Computed values

[GGA-PBEsol] VNbTa4N6 in #174, neutral vacancy on the tantalum sublattice (site 2 of 3), 36-atom host supercell, chemical potentials taken from the elemental phases: energy of formation = 5.23 eV
[HSE] La2PtAl6Si4 in R-3m, (10-11) surface, 10.8 Å film: computed band gap E_g = 0.00 eV
[HSE] Co2AlSi2 in P-3m1: computed band gap E_g = 0.00 eV
[BEEF-vdW] In4Ag2PdBa in #166, iron at the palladium position, substitution level 1/4: N(E) within ~0.4 eV of E_F = 0.435 states/eV per atom, DOS spin polarization near E_F = -3.10 %, highest spin moment of any atom = 2.332 μB
[HSE] (100)-oriented Zn2MgS3 surface in #36, 11.6 Å slab: E_vac − E_VBM = 7.18 eV
[HSE] (100)-oriented BiTi2 surface in #139, 6.1 Å slab: computed band gap E_g = 0.00 eV
[PBEsol+D3] ordered BeZn0.5Hg0.5S2 in #6: formation enthalpy = -0.83 eV atom⁻¹
[HSE] (11-20)-oriented ordered Mg0.25Cd0.75S0.5Se0.5 surface in #160, 6.3 Å slab: computed lowest direct bandgap = 2.750 eV